Simulation summary

According to HSE06 with spin–orbit coupling, n-type conduction in BeLiKF4 [#173] has a thermoelectric power at 600 K and a carrier density of 1e+18 cm⁻³ of -529 uV/K, a thermoelectric power at 600 K and a carrier density of 1e+19 cm⁻³ of -332 uV/K and a thermoelectric power at 600 K and a carrier density of 1e+20 cm⁻³ of -151 uV/K.

According to HSE06 with spin–orbit coupling, holes in the valence band of ordered Mg0.5Hg0.5S [#160] has a thermoelectric power at 600 K and a carrier density of 1e+18 cm⁻³ of 668 uV/K, a thermoelectric power at 600 K and a carrier density of 1e+19 cm⁻³ of 470 uV/K, a thermoelectric power at 600 K and a carrier density of 1e+20 cm⁻³ of 274 uV/K and a thermoelectric power at 600 K and a carrier density of 1e+21 cm⁻³ of 97 uV/K.

According to r2SCAN with spin–orbit coupling, holes in the valence band of Hg2As3Br [#15] (remark: The undoped crystal's own electrons and holes change the coefficient by 10 μV/K or more up to 10¹⁸ per cm³ at 900 K, and the second set's often at heavier doping and lower temperature too. Those values hang on the gap, and on giving electrons and holes the same relaxation time. r2SCAN usually makes a gap too narrow. HSE06 gives these bands a gap of 1.45 eV) has a thermoelectric power at 600 K and a carrier density of 1e+18 cm⁻³ of 667 uV/K, a thermoelectric power at 600 K and a carrier density of 1e+19 cm⁻³ of 469 uV/K, a thermoelectric power at 600 K and a carrier density of 1e+20 cm⁻³ of 280 uV/K and a thermoelectric power at 600 K and a carrier density of 1e+21 cm⁻³ of 127 uV/K.

At the r2SCAN with spin–orbit coupling level, holes in Nb2Co2GaBi [I-42d] (remark: The undoped crystal's own electrons and holes change the coefficient by 10 μV/K or more up to 10¹⁹ per cm³ at 900 K, and the second set's often at heavier doping and lower temperature too. Those values hang on the gap, and on giving electrons and holes the same relaxation time. HSE06 gives these bands a gap of 1.25 eV) shows a thermoelectric power at 600 K and a carrier density of 1e+18 cm⁻³ of 781 uV/K, a thermoelectric power at 600 K and a carrier density of 1e+19 cm⁻³ of 583 uV/K, a thermoelectric power at 600 K and a carrier density of 1e+20 cm⁻³ of 389 uV/K and a thermoelectric power at 600 K and a carrier density of 1e+21 cm⁻³ of 211 uV/K.

According to HSE06 with spin–orbit coupling, holes in the valence band of Y3Ba2Si2O8F5 [#32] (remark: The holes are so heavy that they may hop rather than move in bands, which the calculation assumes) has a thermoelectric power at 600 K and a carrier density of 1e+18 cm⁻³ of 766 uV/K, a thermoelectric power at 600 K and a carrier density of 1e+19 cm⁻³ of 568 uV/K, a thermoelectric power at 600 K and a carrier density of 1e+20 cm⁻³ of 369 uV/K and a thermoelectric power at 600 K and a carrier density of 1e+21 cm⁻³ of 165 uV/K.

According to HSE06 with spin–orbit coupling, holes in Ca5Ga2As6 [Pbam] has a thermoelectric power at 600 K and a carrier density of 1e+18 cm⁻³ of 586 uV/K, a thermoelectric power at 600 K and a carrier density of 1e+19 cm⁻³ of 408 uV/K, a thermoelectric power at 600 K and a carrier density of 1e+20 cm⁻³ of 211 uV/K and a thermoelectric power at 600 K and a carrier density of 1e+21 cm⁻³ of 24 uV/K.

At the HSE06 with spin–orbit coupling level, holes in the valence band of ordered Hg0.5Zn0.5S [#31] shows a thermoelectric power at 600 K and a carrier density of 1e+18 cm⁻³ of 611 uV/K, a thermoelectric power at 600 K and a carrier density of 1e+19 cm⁻³ of 413 uV/K, a thermoelectric power at 600 K and a carrier density of 1e+20 cm⁻³ of 220 uV/K and a thermoelectric power at 600 K and a carrier density of 1e+21 cm⁻³ of 87 uV/K.

At the r2SCAN with spin–orbit coupling level, holes in the valence band of In2MgTe2Se2 [#5] shows a thermoelectric power at 600 K and a carrier density of 1e+18 cm⁻³ of 591 uV/K, a thermoelectric power at 600 K and a carrier density of 1e+19 cm⁻³ of 396 uV/K, a thermoelectric power at 600 K and a carrier density of 1e+20 cm⁻³ of 222 uV/K and a thermoelectric power at 600 K and a carrier density of 1e+21 cm⁻³ of 101 uV/K.

According to r2SCAN with spin–orbit coupling, n-type conduction in VAg5O4F2 [#38] (remark: The undoped crystal's own electrons and holes change the coefficient by 10 μV/K or more up to 10¹⁸ per cm³ at 900 K, and the second set's often at heavier doping and lower temperature too. Those values hang on the gap, and on giving electrons and holes the same relaxation time. r2SCAN usually makes a gap too narrow. HSE06 gives these bands a gap of 1.97 eV) has a thermoelectric power at 600 K and a carrier density of 1e+18 cm⁻³ of -638 uV/K, a thermoelectric power at 600 K and a carrier density of 1e+19 cm⁻³ of -440 uV/K, a thermoelectric power at 600 K and a carrier density of 1e+20 cm⁻³ of -245 uV/K and a thermoelectric power at 600 K and a carrier density of 1e+21 cm⁻³ of -77 uV/K.

At the r2SCAN with spin–orbit coupling level, holes in the valence band of natisite-type TiNa2GeO5 shows a thermoelectric power at 600 K and a carrier density of 1e+18 cm⁻³ of 740 uV/K, a thermoelectric power at 600 K and a carrier density of 1e+19 cm⁻³ of 541 uV/K, a thermoelectric power at 600 K and a carrier density of 1e+20 cm⁻³ of 343 uV/K and a thermoelectric power at 600 K and a carrier density of 1e+21 cm⁻³ of 147 uV/K.

According to r2SCAN with spin–orbit coupling, holes in the valence band of β-Ti4Bi2O11 has a thermoelectric power at 600 K and a carrier density of 1e+18 cm⁻³ of 708 uV/K, a thermoelectric power at 600 K and a carrier density of 1e+19 cm⁻³ of 510 uV/K, a thermoelectric power at 600 K and a carrier density of 1e+20 cm⁻³ of 312 uV/K and a thermoelectric power at 600 K and a carrier density of 1e+21 cm⁻³ of 121 uV/K.

At the r2SCAN with spin–orbit coupling level, holes in CrB-type SrGe [Cmcm] (remark: The undoped crystal's own electrons and holes change the coefficient by 10 μV/K or more up to 10²¹ per cm³ at 300 K, up to 10²¹ at 600 K and up to 10²¹ at 900 K, and the second set's often at heavier doping and lower temperature too. Those values, of which some even have their sign reversed, hang on the overlap, and on giving electrons and holes the same relaxation time. r2SCAN can close a real gap) shows a thermoelectric power at 600 K and a carrier density of 1e+18 cm⁻³ of -8 uV/K, a thermoelectric power at 600 K and a carrier density of 1e+19 cm⁻³ of -8 uV/K, a thermoelectric power at 600 K and a carrier density of 1e+20 cm⁻³ of -8 uV/K and a thermoelectric power at 600 K and a carrier density of 1e+21 cm⁻³ of -8 uV/K.

According to HSE06 with spin–orbit coupling, n-type conduction in SbAsS3 [#62] has a thermoelectric power at 600 K and a carrier density of 1e+18 cm⁻³ of -611 uV/K, a thermoelectric power at 600 K and a carrier density of 1e+19 cm⁻³ of -415 uV/K, a thermoelectric power at 600 K and a carrier density of 1e+20 cm⁻³ of -234 uV/K and a thermoelectric power at 600 K and a carrier density of 1e+21 cm⁻³ of -94 uV/K.

At the r2SCAN with spin–orbit coupling level, holes in the valence band of 2H-WTe2 (remark: The undoped crystal's own electrons and holes change the coefficient by 10 μV/K or more up to 10¹⁹ per cm³ at 900 K, and the second set's often at heavier doping and lower temperature too. Those values hang on the gap, and on giving electrons and holes the same relaxation time. r2SCAN usually makes a gap too narrow. HSE06 gives these bands a gap of 0.98 eV) shows a thermoelectric power at 600 K and a carrier density of 1e+18 cm⁻³ of 578 uV/K, a thermoelectric power at 600 K and a carrier density of 1e+19 cm⁻³ of 389 uV/K, a thermoelectric power at 600 K and a carrier density of 1e+20 cm⁻³ of 203 uV/K and a thermoelectric power at 600 K and a carrier density of 1e+21 cm⁻³ of 69 uV/K.

According to HSE06 with spin–orbit coupling, holes in BiTeCl [P63mc] has a thermoelectric power at 600 K and a carrier density of 1e+18 cm⁻³ of 484 uV/K, a thermoelectric power at 600 K and a carrier density of 1e+19 cm⁻³ of 290 uV/K, a thermoelectric power at 600 K and a carrier density of 1e+20 cm⁻³ of 130 uV/K and a thermoelectric power at 600 K and a carrier density of 1e+21 cm⁻³ of 68 uV/K.

At the HSE06 with spin–orbit coupling level, n-type conduction in Mo2BiAgO8 [#119] shows a thermoelectric power at 600 K and a carrier density of 1e+18 cm⁻³ of -709 uV/K, a thermoelectric power at 600 K and a carrier density of 1e+19 cm⁻³ of -511 uV/K, a thermoelectric power at 600 K and a carrier density of 1e+20 cm⁻³ of -315 uV/K and a thermoelectric power at 600 K and a carrier density of 1e+21 cm⁻³ of -134 uV/K.

According to HSE06 with spin–orbit coupling, holes in the valence band of Ag2GeTeS2 [#44] has a thermoelectric power at 600 K and a carrier density of 1e+18 cm⁻³ of 535 uV/K, a thermoelectric power at 600 K and a carrier density of 1e+19 cm⁻³ of 340 uV/K, a thermoelectric power at 600 K and a carrier density of 1e+20 cm⁻³ of 165 uV/K and a thermoelectric power at 600 K and a carrier density of 1e+21 cm⁻³ of 65 uV/K.

According to HSE06 with spin–orbit coupling, electrons in Sr5Si3 [I4/mcm] has a thermoelectric power at 600 K and a carrier density of 1e+18 cm⁻³ of 23 uV/K, a thermoelectric power at 600 K and a carrier density of 1e+19 cm⁻³ of 22 uV/K, a thermoelectric power at 600 K and a carrier density of 1e+20 cm⁻³ of 1 uV/K and a thermoelectric power at 600 K and a carrier density of 1e+21 cm⁻³ of -49 uV/K.

At the HSE06 with spin–orbit coupling level, holes in the valence band of SnZnCuAgTe4 [#82] shows a thermoelectric power at 600 K and a carrier density of 1e+18 cm⁻³ of -18 uV/K, a thermoelectric power at 600 K and a carrier density of 1e+19 cm⁻³ of 285 uV/K, a thermoelectric power at 600 K and a carrier density of 1e+20 cm⁻³ of 153 uV/K and a thermoelectric power at 600 K and a carrier density of 1e+21 cm⁻³ of 56 uV/K.

According to r2SCAN+U with spin–orbit coupling, electrons in Ca2Ni3O8 [C2/m] (remark: The undoped crystal's own electrons and holes change the coefficient by 10 μV/K or more up to 10¹⁹ per cm³ at 900 K, and the second set's often at heavier doping and lower temperature too. Those values hang on the gap, and on giving electrons and holes the same relaxation time. HSE06 gives these bands a gap of 2.47 eV) has a thermoelectric power at 600 K and a carrier density of 1e+18 cm⁻³ of -764 uV/K, a thermoelectric power at 600 K and a carrier density of 1e+19 cm⁻³ of -566 uV/K, a thermoelectric power at 600 K and a carrier density of 1e+20 cm⁻³ of -368 uV/K and a thermoelectric power at 600 K and a carrier density of 1e+21 cm⁻³ of -173 uV/K.

According to r2SCAN with spin–orbit coupling, holes in the valence band of stibnite Sb2S3 has a thermoelectric power at 600 K and a carrier density of 1e+18 cm⁻³ of 686 uV/K, a thermoelectric power at 600 K and a carrier density of 1e+19 cm⁻³ of 488 uV/K, a thermoelectric power at 600 K and a carrier density of 1e+20 cm⁻³ of 297 uV/K and a thermoelectric power at 600 K and a carrier density of 1e+21 cm⁻³ of 129 uV/K.

According to r2SCAN with spin–orbit coupling, holes in the valence band of PdCaSeO6 [#149] has a thermoelectric power at 600 K and a carrier density of 1e+18 cm⁻³ of 807 uV/K, a thermoelectric power at 600 K and a carrier density of 1e+19 cm⁻³ of 609 uV/K, a thermoelectric power at 600 K and a carrier density of 1e+20 cm⁻³ of 411 uV/K and a thermoelectric power at 600 K and a carrier density of 1e+21 cm⁻³ of 220 uV/K.

According to HSE06 with spin–orbit coupling, holes in hilgardite-1A (Ca2B5O9Cl·H2O) [P1] has a thermoelectric power at 600 K and a carrier density of 1e+18 cm⁻³ of 776 uV/K, a thermoelectric power at 600 K and a carrier density of 1e+19 cm⁻³ of 577 uV/K, a thermoelectric power at 600 K and a carrier density of 1e+20 cm⁻³ of 378 uV/K and a thermoelectric power at 600 K and a carrier density of 1e+21 cm⁻³ of 176 uV/K.

According to r2SCAN with spin–orbit coupling, holes in the valence band of VInO4 [#141] has a thermoelectric power at 600 K and a carrier density of 1e+18 cm⁻³ of 764 uV/K, a thermoelectric power at 600 K and a carrier density of 1e+19 cm⁻³ of 566 uV/K, a thermoelectric power at 600 K and a carrier density of 1e+20 cm⁻³ of 369 uV/K and a thermoelectric power at 600 K and a carrier density of 1e+21 cm⁻³ of 183 uV/K.

At the r2SCAN with spin–orbit coupling level, n-type conduction in Sn4CaSe5 [#71] (remark: The undoped crystal's own electrons and holes change the coefficient by 10 μV/K or more up to 10¹⁸ per cm³ at 300 K, up to 10¹⁹ at 600 K and up to 10²⁰ at 900 K, and the second set's often at heavier doping and lower temperature too. Those values, of which some even have their sign reversed, hang on the gap, and on giving electrons and holes the same relaxation time. r2SCAN usually makes a gap too narrow. HSE06 gives these bands a gap of 0.23 eV) shows a thermoelectric power at 600 K and a carrier density of 1e+18 cm⁻³ of 17 uV/K, a thermoelectric power at 600 K and a carrier density of 1e+19 cm⁻³ of -188 uV/K, a thermoelectric power at 600 K and a carrier density of 1e+20 cm⁻³ of -156 uV/K and a thermoelectric power at 600 K and a carrier density of 1e+21 cm⁻³ of -64 uV/K.

According to r2SCAN with spin–orbit coupling, holes in the valence band of ordered Ba0.5Sr0.5CuSF [#99] has a thermoelectric power at 600 K and a carrier density of 1e+18 cm⁻³ of 715 uV/K, a thermoelectric power at 600 K and a carrier density of 1e+19 cm⁻³ of 516 uV/K, a thermoelectric power at 600 K and a carrier density of 1e+20 cm⁻³ of 318 uV/K and a thermoelectric power at 600 K and a carrier density of 1e+21 cm⁻³ of 124 uV/K.

According to HSE06 with spin–orbit coupling, electrons in MgCd3Te4 [P-43m] has a thermoelectric power at 600 K and a carrier density of 1e+18 cm⁻³ of -322 uV/K, a thermoelectric power at 600 K and a carrier density of 1e+19 cm⁻³ of -145 uV/K and a thermoelectric power at 600 K and a carrier density of 1e+20 cm⁻³ of -45 uV/K.

At the r2SCAN with spin–orbit coupling level, electrons in AgBiW2O8 [C2/m] shows a thermoelectric power at 600 K and a carrier density of 1e+18 cm⁻³ of -665 uV/K, a thermoelectric power at 600 K and a carrier density of 1e+19 cm⁻³ of -467 uV/K, a thermoelectric power at 600 K and a carrier density of 1e+20 cm⁻³ of -270 uV/K and a thermoelectric power at 600 K and a carrier density of 1e+21 cm⁻³ of -90 uV/K.

According to HSE06 with spin–orbit coupling, holes in the valence band of anti-Ruddlesden-Popper Na4OI2 has a thermoelectric power at 600 K and a carrier density of 1e+18 cm⁻³ of 802 uV/K, a thermoelectric power at 600 K and a carrier density of 1e+19 cm⁻³ of 604 uV/K, a thermoelectric power at 600 K and a carrier density of 1e+20 cm⁻³ of 407 uV/K and a thermoelectric power at 600 K and a carrier density of 1e+21 cm⁻³ of 221 uV/K.

According to r2SCAN with spin–orbit coupling, n-type conduction in langasite-type TaGa3Ba3Si2O14 has a thermoelectric power at 600 K and a carrier density of 1e+18 cm⁻³ of -567 uV/K, a thermoelectric power at 600 K and a carrier density of 1e+19 cm⁻³ of -371 uV/K, a thermoelectric power at 600 K and a carrier density of 1e+20 cm⁻³ of -191 uV/K and a thermoelectric power at 600 K and a carrier density of 1e+21 cm⁻³ of -71 uV/K.

At the r2SCAN with spin–orbit coupling level, holes in the valence band of PdSe6Br2 [#2] (remark: The undoped crystal's own electrons and holes change the coefficient by 10 μV/K or more up to 10¹⁹ per cm³ at 900 K, and the second set's often at heavier doping and lower temperature too. Those values hang on the gap, and on giving electrons and holes the same relaxation time. r2SCAN usually makes a gap too narrow. HSE06 gives these bands a gap of 1.60 eV) shows a thermoelectric power at 600 K and a carrier density of 1e+18 cm⁻³ of 639 uV/K, a thermoelectric power at 600 K and a carrier density of 1e+19 cm⁻³ of 444 uV/K, a thermoelectric power at 600 K and a carrier density of 1e+20 cm⁻³ of 253 uV/K and a thermoelectric power at 600 K and a carrier density of 1e+21 cm⁻³ of 102 uV/K.

At the HSE06 with spin–orbit coupling level, electrons in NaCuTiS3 [Pnma] shows a thermoelectric power at 600 K and a carrier density of 1e+18 cm⁻³ of -680 uV/K, a thermoelectric power at 600 K and a carrier density of 1e+19 cm⁻³ of -483 uV/K, a thermoelectric power at 600 K and a carrier density of 1e+20 cm⁻³ of -284 uV/K and a thermoelectric power at 600 K and a carrier density of 1e+21 cm⁻³ of -92 uV/K.